DFT results

[HSE06 on r²SCAN geometries] a-In–Ga–Zn–O with cation ratio In:Ga:Zn = 3:1:1, In atom (bonded to 6 O; 3.95 Å from the defect) at an O vacancy holding two H (charge 0; as two H on metals; the missing O was bonded to 1 In and 2 Ga; nearest metals Ga at 2.0 Å, Ga at 2.2 Å, In at 2.7 Å, In at 3.4 Å and In at 3.6 Å) (remark: such values missed their lab check, which had only other elements; a learned potential made the glass): ¹¹⁵In NQCC (C_Q) = 174 MHz
[DFT (r2SCAN)] amorphous In-Zn oxide (In:Zn = 1:2), In atom (bonded to 6 O at 2.15 to 2.27 Å), defect-free, quenched sample 7 (remark: such values missed their lab check, which had only other elements; a learned potential made the glass): ¹¹⁵In NQCC (C_Q) = 88 MHz, EFG tensor asymmetry = 0.40
[HSE06 on r²SCAN geometries] amorphous InGaO_x (In/Ga = 3/1), In atom (bonded to 7 O; to 6 O without the defect; 3.82 Å from the defect) at an O vacancy holding two H (charge 0; as two H on metals; the missing O was bonded to 2 In and 2 Ga; nearest metals Ga at 1.8 Å, In at 2.3 Å, Ga at 2.5 Å, In at 2.6 Å and Ga at 3.5 Å) (remark: such values missed their lab check, which had only other elements; a learned potential made the glass): ¹¹⁵In NQCC (C_Q) = -233 MHz
[LAK on r²SCAN geometries] amorphous InGaO_x (In/Ga = 1/2), In atom (bonded to 5 O; 3.93 Å from the defect) at interstitial H (charge -1; as H on metal; nearest metals Ga at 1.6 Å, In at 1.9 Å, Ga at 2.9 Å, Ga at 3.3 Å and In at 3.6 Å) (remark: such values missed their lab check, which had only other elements; a learned potential made the glass; usually not the lowest form at this charge): ¹¹⁵In NQCC (C_Q) = -223 MHz
[HSE06 on r²SCAN geometries] amorphous In-Ga-Zn oxide (In:Ga:Zn = 3:2:1), In atom (bonded to 6 O; 2.71 Å from the defect) at interstitial H (charge +1; as a hydroxyl; nearest metals In at 2.6 Å, In at 2.7 Å, In at 2.7 Å, Ga at 2.8 Å and In at 3.0 Å) (remark: such values missed their lab check, which had only other elements; a learned potential made the glass; the sign means little, as η is near 1): ¹¹⁵In NQCC (C_Q) = -217 MHz
[LAK on r²SCAN geometries] amorphous InZnO_x (In/Zn = 5/1), In atom (bonded to 6 O; 3.20 Å from the defect) at an O vacancy (charge +2; the missing O was bonded to 3 In; nearest metals In at 2.3 Å, In at 2.4 Å, In at 2.4 Å, In at 3.2 Å and In at 3.5 Å) (remark: such values missed their lab check, which had only other elements; a learned potential made the glass): ¹¹⁵In NQCC (C_Q) = -107 MHz
[DFT (r2SCAN)] amorphous InGaO_x (In/Ga = 1/1), In atom (bonded to 6 O at 2.05 to 2.43 Å), quenched, defect-free, sample ID 5 (remark: such values missed their lab check, which had only other elements; a learned potential made the glass): ¹¹⁵In NQCC (C_Q) = -284 MHz, EFG tensor asymmetry = 0.86
[HSE06 on r²SCAN geometries] a-In–Ga–Zn–O with cation ratio In:Ga:Zn = 10:1:1, In atom (bonded to 6 O; 3.49 Å from the defect) at an O vacancy holding two H (charge +2; as one H on metal and a hydroxyl; the missing O was bonded to 2 Ga and 1 Zn; nearest metals Ga at 1.8 Å, Zn at 1.9 Å, Ga at 2.8 Å, Ga at 3.2 Å and In at 3.5 Å) (remark: such values missed their lab check, which had only other elements; a learned potential made the glass): ¹¹⁵In NQCC (C_Q) = -270 MHz